At the PBEsol level, the band of the symmetric N-H stretch of weakly hydrogen-bonded NH2 bonded to Hf and Si (2 modes per cell) at the reacting site after the step N-HfCl3* + N2H4 → N-HfCl2(NHNH2)* + HCl (earlier: HfCl4 binds at N-H and loses Cl as HCl) on (0001)-oriented β-Si3N4 with 6.0 NH2 and 6.0 NH surface species per nm² (cell covering 1.5 square nanometres) (remark: the product may have lower forms) shows a mean length of the stretching bonds of 1.030 Å.
At the HSE06+D3(BJ) level, an O vacancy near the interface of amorphous HfO2 on monolayer MoS2 (distance to interface 2 = 5.0 Å, in a-HfO2, Hf coordination number 3) (remark: one site in one model; one charge is only metastable; the defect moves or rebonds away from this site; not converged with the cell's size; a lower structure may be missing; this method missed its lab check) shows a transition level above valence band of amorphous HfO2 (+2/0) of 5.09 eV and a transition level below conduction band of amorphous HfO2 (+2/0) of 0.46 eV.